Calculated properties

According to HSE06+SOC, free carriers (electrons) in SnGaCuSe₄ (space group I-4, #82) has a Seebeck coefficient at room temperature and a carrier concentration of 1e+18 cm⁻³ of -264 μV K⁻¹, a Seebeck coefficient at room temperature and a carrier concentration of 1e+19 cm⁻³ of -103 μV K⁻¹ and a Seebeck coefficient at room temperature and a carrier concentration of 1e+20 cm⁻³ of -56 μV K⁻¹. At the r2SCAN+U and HSE06 level, Mn₃O₄ (space group Pbcm, #57) shows an electronic contribution to the dielectric constant of 5.70, an ionic dielectric constant of 13.9, an index of refraction (n) of 2.39, a birefringence Δn of 0.155, a normal-incidence reflectance below the band gap of 0.168 and an electronic dipole polarizability of 10.4 Å³ per formula unit. As measured, Mn3O4 (hausmannite, I41/amd) has a size of the birefringence of 0.31 (at 589 nm). As measured, Mn3O4 (tetragonal, I41/amd) has a refractive index of 2.46 (293 K). At the DFT-r2SCAN level, SnAg₂SrF₈ (space group P2/m, #10) shows a phonon contribution to the Helmholtz free energy (T = 50 K) of 41 meV atom⁻¹, a phonon contribution to the Helmholtz free energy (T = 100 K) of 37 meV atom⁻¹, a phonon contribution to the Helmholtz free energy (T = 200 K) of 19 meV atom⁻¹, a phonon contribution to the Helmholtz free energy (T = 298 K) of -8 meV atom⁻¹, a phonon contribution to the Helmholtz free energy (T = 600 K) of -134 meV atom⁻¹ and a phonon contribution to the Helmholtz free energy (T = 1000 K) of -358 meV atom⁻¹. At the HSE06+SOC level, hole transport in Zn₂MgBaF₈ (space group P-1, #2) shows a Seebeck coefficient at 600 K and a carrier concentration of 1e+18 cm⁻³ of 814 μV K⁻¹, a Seebeck coefficient at 600 K and a carrier concentration of 1e+19 cm⁻³ of 615 μV K⁻¹, a Seebeck coefficient at 600 K and a carrier concentration of 1e+20 cm⁻³ of 418 μV K⁻¹ and a Seebeck coefficient at 600 K and a carrier concentration of 1e+21 cm⁻³ of 224 μV K⁻¹. According to HSE06+SOC, holes in LiUO2(AsO4)·4H2O (space group P4/n) (remark: The holes are so heavy that they may hop rather than move in bands, which the calculation assumes) has a Seebeck coefficient at room temperature and a carrier concentration of 1e+18 cm⁻³ of 743 μV K⁻¹, a Seebeck coefficient at room temperature and a carrier concentration of 1e+19 cm⁻³ of 545 μV K⁻¹, a Seebeck coefficient at room temperature and a carrier concentration of 1e+20 cm⁻³ of 346 μV K⁻¹ and a Seebeck coefficient at room temperature and a carrier concentration of 1e+21 cm⁻³ of 141 μV K⁻¹. At the r2SCAN+rVV10 level, SnCdCu₂TeSe₃ (space group Cm, #8) shows an rms displacement u_rms of Se along [100] at T = 298 K of 0.114 Å, a b-axis RMS displacement of Se at 298 K of 0.117 Å and a 298 K rms displacement ⟨u_c²⟩^(1/2) of selenium atoms of 0.112 Å. At the r2SCAN+U+rVV10 level, WCl₄ (space group P-1, #2) (remark: without LO-TO splitting) shows a highest-frequency Γ mode without LO–TO splitting of 364 cm⁻¹. According to DFT-r2SCAN, MoSc₂Ba₃O₉ (space group P-3m1, #164) (remark: without LO-TO splitting) has a highest-frequency Γ mode without LO–TO splitting of 781 cm⁻¹. At the HSE06+SOC level, free carriers (electrons) in YLiSe₂ (space group R-3m, #166) shows a Seebeck coefficient at 600 K and a carrier concentration of 1e+18 cm⁻³ of -599 μV K⁻¹, a Seebeck coefficient at 600 K and a carrier concentration of 1e+19 cm⁻³ of -401 μV K⁻¹, a Seebeck coefficient at 600 K and a carrier concentration of 1e+20 cm⁻³ of -211 μV K⁻¹ and a Seebeck coefficient at 600 K and a carrier concentration of 1e+21 cm⁻³ of -69 μV K⁻¹. At the DFT-r2SCAN level, the O 1s core level of InVO4 (space group C2/m) (reference: IrO2, in space group 136) shows a VBM-referenced binding energy (BE) of 528.15 eV, a XPS chemical shift of -1.85 eV, an initial-state CLS of -2.82 eV and a relaxation contribution to the binding energy shift of 0.97 eV. According to HSE06+SOC, hole transport in ZnNa₂Ge₂S₆ (space group Cc, #9) has a Seebeck coefficient at room temperature and a carrier concentration of 1e+18 cm⁻³ of 544 μV K⁻¹, a Seebeck coefficient at room temperature and a carrier concentration of 1e+19 cm⁻³ of 348 μV K⁻¹, a Seebeck coefficient at room temperature and a carrier concentration of 1e+20 cm⁻³ of 170 μV K⁻¹ and a Seebeck coefficient at room temperature and a carrier concentration of 1e+21 cm⁻³ of 65 μV K⁻¹. According to DFT-HSE06, Ca2SnO4 (space group Imma) has an electronic contribution to the dielectric constant of 3.23, an index of refraction (n) of 1.80, a birefringence Δn of 0.092, a normal-incidence reflectance below the band gap of 0.081 and an electronic dipole polarizability of 10.4 Å³ per formula unit.